Computed values

SiHCl3* → SiCl3* + H* on Ni/Si-terminated NiSi(111) with 1.3 iPr-amd per nm², 1.54 nm² cell, iPr-amd: N,N'-diisopropylacetamidinate; rev-vdW-DF2 (remark: the layer rearranges into a higher form than its reference, and a lower one may exist); dTS(Si-H), breaking bond: 1.56 Å; TS imaginary mode frequency with a frozen slab (absolute value): 102 cm⁻¹; Bader charge on the adsorbate in the transition state (net): -0.23 e; change in forward activation energy on including zero-point energy: -0.05 eV
amorphous InZnO_x (In/Zn = 1/3), In atom (bonded to 6 O; 3.34 Å from the defect) at an O vacancy with one H 3.4 Å away (charge -1; as H on metal; the missing O was bonded to 3 In and 1 Zn; the metals nearest to the vacant site are In at 1.7 Å, Zn at 2.0 Å, Zn at 2.2 Å, Zn at 2.7 Å and Zn at 3.0 Å); LAK on r2SCAN geometries (remark: such values missed their lab check, which had only other elements; a learned potential made the glass; it may ionize in a larger cell; metals trap two of the electrons, and in HSE06 such forms are almost never as stable as charge +1); quadrupole coupling constant C_Q of ¹¹⁵In: 142 MHz
interstitial Ta in a-SiN:H with 20 at.% H, q = 0, average of the lowest-energy sites of the cells; r2SCAN meta-GGA (remark: this method missed its lab check; the glass is a bond-switching model); nearest-neighbour distance from Ta: 1.78 Å
freestanding (001)-oriented monoclinic ZrO2 (P21/c) thin film with a thickness of 6 cation layers, 2×1 lateral cell (54 Å²), no adsorbates, 1 substitutional La at Zr sites and 1 H_i, dopants in the film centre; PBEsol on r2SCAN+rVV10 geometries (remark: not checked against measurements); solution energy with chemical potentials set by H2O, hexagonal La2O3 and monoclinic ZrO2: 0.166 eV per La; doping-induced change in vacuum-level offset (absolute value): 0.15 eV
ordered Hf0.5Zr0.5O2 [Pc, No. 7], La dopant on a Zr site neighboring H at an interstitial site, polar orthorhombic phase, Hf and Zr in alternate (001) planes, charge +1, spin 1/2, about C1 symmetry, nucleus: Hf with 7 O at 2.02 to 2.34 Å, 2.08 Å from the atom with the most spin; DD-PBE0 on HSE06 geometries (remark: a lower, rearranged state exists); integrated spin magnetization in the atom's Voronoi volume: -0.011 electrons
GaN (space group P63mc) with 1.39% Cl occupancy of the N sites (6.1×10²⁰ Cl atoms per cm³), periodic neutral impurities, r2SCAN lattice of the undoped host, spin-orbit coupling neglected; LAK on r2SCAN geometries (remark: the same calculation in HSE06 missed its lab check); Burstein–Moss shift of the undoped host at the same electron concentration in the rigid-band approximation: 1.488 eV; rigid-band electron optical effective mass of the undoped host at equal carrier density: 0.460 mₑ; rigid-band unscreened plasma energy of the pristine host at equal electron density: 1.91 eV
m-O2Zr, Mg dopant on a Zr site, spin state with total moment 1 μB for defect charge -1 and 0 μB for defect charge -2; r2SCAN meta-GGA (remark: one charge is never the lowest (negative U); such values missed their lab check); effective vibrational energy ħΩ of the charge -1 state along the -1/-2 configuration coordinate: 30 meV; ΔE_rel at q = -2, initial geometry q = -1: 1.09 eV; S (q = -2, from the q = -1 geometry): 23; effective vibrational energy ħΩ of the charge -2 state along the -1/-2 configuration coordinate: 41 meV; PL band width W(0 K) for electron capture by the -1 state: 0.59 eV
TS1 for Ge–O bond cleavage in Ge(OH)-OGeOH (GeO cluster model) by aqueous OH⁻, 3 further explicit waters, etchant at 1 mol/L, associative path; at this point: Ge-O forms and H transfer; ωB97M-V/SMD//B3LYP-D4; WBI(Ge–O_leaving): 0.91; IAO net charge q(Ge) of the central atom: 0.88 e; net atomic charge of the leaving O from IAO population analysis: -0.92 e; forming-bond Ge–O Wiberg index: 0.04